Simulation summary

[r²SCAN+U] ferrosoferric oxide in I41/amd, #141: mass density = 5.02 g/cm³, energy above the convex hull of competing phases = 16 meV atom⁻¹; vs experimental value: Fe3O4 (cubic, Fd-3m): density = 5180 kg/m³, or 5.18 g/cm³ (293 K)
[r²SCAN] NaAg2F6 in C2/c: mass density = 4.86 g/cm³, energy above the convex hull of competing phases = 61 meV atom⁻¹, energy of cohesion = 2.99 eV per atom
[r²SCAN+rVV10] Ba1 C2 Pt1 in P4/nmm, #129: mass density = 6.69 g/cm³, energy above the convex hull of competing phases = 115 meV atom⁻¹, energy of cohesion = 6.29 eV per atom
[r²SCAN+rVV10] Cl6 Cu1 In1 Rb2 in R-3m, #166: mass density = 3.63 g/cm³, energy above the convex hull of competing phases = 20 meV atom⁻¹, energy of cohesion = 3.30 eV per atom